{"formula": "SiO2 on Si0.5Ge0.5(001) strained to Si", "case": "Ge atom (bonded to 2 Si at 2.36 to 2.38 Å and 2 Ge at 2.42 to 2.43 Å; 3.3 Å from the defect's centre; 7.6 Å into the Si0.5Ge0.5 from the other interface) at interstitial H (charge +1; 8.3 Å into the Si0.5Ge0.5 from the interface) in a stack", "xc": "PBEsol ΔSCF on HSE06 geometries", "remark": "atoms' shifts narrowly missed their lab check; one small model of the interface; the alloy is an ordered stand-in", "core-level Ge 2p binding-energy shift (relative to the mean line inside the Si0.5Ge0.5 without the defect) [eV]": 0.36, "initial-state part of the Ge 2p shift (relative to the mean line inside the Si0.5Ge0.5 without the defect) [eV]": 0.35, "final-state (screening) part of the Ge 2p shift (relative to the mean line inside the Si0.5Ge0.5 without the defect) [eV]": 0.01}
{"formula": "model 2 of the GeO2/Ge(001) interface", "case": "Ge atom (bonded to 3 Ge at 2.55 to 2.64 Å; 0.0 Å from the defect's centre; 0.3 Å into the amorphous GeO2 from the interface) at a Ge dangling bond (backed by three Ge) (charge -1; 0.3 Å into the amorphous GeO2 from the interface) in a stack", "xc": "r2SCAN ΔSCF on HSE06 geometries", "remark": "atoms' shifts narrowly missed their lab check; one small model of the interface; includes this model's interface dipole", "core-level Ge 2p binding-energy shift (relative to the mean line inside the Ge without the defect) [eV]": -0.77}